DFT results

| Compound | Space group | Functional | Calculated lowest direct bandgap [eV] | Calculated band gap including spin-orbit coupling [eV] |
|---|---|---|---|---|
| AgNbMoO6 | P-31c, #163 | HSE | 2.20 | 1.98 |
| TlFeTeO6 | P-31c, #163 | HSE | 1.91 | 1.92 |